First-principles data

Crystal; Space group; Case; Method; Result
Ta₃Re; Immm; -; r²SCAN; "G 97 GPa; E 256 GPa"
Bi2HfO4S; P4/mmm; -; r2SCAN+rVV10; theoretical energy gap 1.2 eV
Na₃LiBe₂F₈; P2₁/c; -; r²SCAN; formation enthalpy -3.3 eV/atom
KBOF3; P-1; -; HSE; theoretical energy gap 6.8 eV
cubic Hf3N4; I-43d; (110) surface; r²SCAN; surface energy per unit area 2.4 J/m2
Cd₂SnGeO₆; R3; temperature: 300, bands: hse06, carriers: electrons, doping: 19; AMSET (r2SCAN's bands fitted to HSE06's, with spin-orbit coupling); "AMSET electron drift mobility at T = 300 K 213 cm² V⁻¹ s⁻¹; electron mobility μ_e at 300 K along the second-highest-mobility axis (AMSET) 214 cm² V⁻¹ s⁻¹; fraction of electron scattering due to polar phonons in the pure crystal at 300 K 94 %; intrinsic electron–polar-phonon scattering rate at 300 K 32.9 per ps; AMSET carrier mobility at an n-type doping level of 10¹⁹ cm⁻³ and T = 300 K 178 cm² V⁻¹ s⁻¹; AMSET n-type conductivity at 300 K for n = 10¹⁹ cm⁻³ 285 S/cm"
(001) Hf₂Ta₆MoSn₃ surface; Cccm; -; r²SCAN; electron work function 3.9 eV
BaLaNb2O3N3; R3; (01-12) surface; r²SCAN; surface energy per unit area 1.2 J/m2